Calculated properties

bilayer of H-WSeTe (Te-W-Se from the bottom) on H-WSeTe (Se-W-Te from the bottom) midway between AbA BaB and AbA CbC stacking, sites lettered from the bottom, anions in capitals by HSE06-D3(BJ) on r2SCAN+rVV10 geometries (remark: not checked against measurements; sensitive to the layer spacing, which this method didn't relax) -> total energy referenced to the AbA BaB-stacked structure 78.28 meV per unit cell
bilayer of H-MoSeTe (Te-Mo-Se from the bottom) on H-MoSeTe (Se-Mo-Te from the bottom) midway between AbA BaB and AbA CbC stacking, sites lettered from the bottom, anions in capitals by r2SCAN+rVV10 (remark: not checked against measurements) -> total energy referenced to the AbA BaB-stacked structure 33.73 meV per unit cell, vdW gap d<sub>vdW</sub> (atomic plane to atomic plane) 3.817 Å